| Compound | Symmetry | Theory | me* at 8° from [1−10] [m0] | me* at 6° from [11−1] [m0] | me* at 13° from [101] [m0] |
|---|---|---|---|---|---|
| C8H18Cl2N6O4Pt | P-1 | r2SCAN+rVV10 | 20 | 37 | 46 |